Calculated properties

## RePtB2 [R-3m]
GGA-PBE results
magnetic moment: 0.00 μB per atom

## Gd₃Ta₄Ge₄ [I4/mmm]
r²SCAN results
largest atomic moment: 7.28 μB
magnetisation: 1.16 T
size of the spin polarisation at Fermi level: 35 %
lead of parallel spins over the best other order: 11 meV per magnetic atom